DFT results

According to optB88-vdW, a 2D sheet of ZrTe2 (zirconium ditelluride) (bilayer, parallel stacking, Te above subsurface Te) has a vacuum work function of 5.04 eV.
According to DFT-r2SCAN, MgLaScO4 in I4mm, No. 107 (superlattice with a 1 + 1 repeat) has a theoretical density of 5.265 g/cc, an average nearest-neighbor distance of 1.982 Å, an a of 3.809 Å, a c-axis lattice parameter of 11.83 Å, an average distance from La to its 9 nearest neighbors of 2.634 Å and an average distance from Sc to its 9 nearest neighbors of 2.506 Å.
According to PBE+D3(BJ), a 2D sheet of GaS (gallium(II) sulfide) (bilayer, 180° twist, S on top of S) has a valence band maximum below the vacuum level of 6.09 eV.
According to DFT-PBE, LaScLu2O6 in P3m1 (1 + 1 superlattice) has a calculated bandgap of 3.57 eV.
According to r2SCAN+rVV10, a 2D sheet of Bi2Te3 (bismuth telluride) (bilayer, parallel stacking, Te above subsurface Te) has a conduction band minimum below the vacuum level of 4.42 eV.
According to HSE06@PBE, a 2D sheet of CdCl2 (cadmium chloride) (bilayer, one layer rotated by 180°, Cl directly above Cd) has a calculated bandgap of 5.09 eV.
According to DFT-PBEsol, chalcopyrite silver indium selenide has a formation enthalpy of -0.37 eV/atom. Measurements on AgInSe2 (I-42d) find a formation enthalpy of -241.8 kJ/mol, or -0.6265 eV/atom.
According to HSEsol, a 2D sheet of InSe (indium monoselenide) has a valence band maximum below the vacuum level of 6.58 eV.